Simulation summary

rev-vdW-DF2 gives the band of the bend of OH bonded to Si (mixed with the Si-O stretch of OH bonded to Si; motion of the slab's own bonds; one mode per cell) at the reacting site before the step O-H* + Ru(EtCp)(dmpd) → O-Ru(dmpd)* + EtCpH (dmpd = 2,4-dimethylpentadienyl) on α-cristobalite SiO2(101) with 4.9 single silanols per nm² (1.6 nm² cell) (remark: such values missed their lab check in r2SCAN+rVV10) a harmonic wavenumber of 976 cm^-1.